compound  space group  theory  remark  result
V6PtMg  Pm-3  MACE-MPA-0 (machine-learned potential)  -  cell volume per atom 14.4 Å³ per atom
rhombohedral In₂Pt₃Te₂  R-3m, #166  vdW-DF3-opt1  -  computed band gap 0.00 eV
orthorhombic CoIrMo₂Ru₂Si₆  Fmm2, #42  DFT-LDA  -  computed band gap 0.00 eV
tetragonal KLiNaTe₄V  I-4, #82  DFT (PBEsol)  without LO-TO splitting  highest phonon wavenumber at q = 0 (without LO–TO splitting) 310 cm⁻¹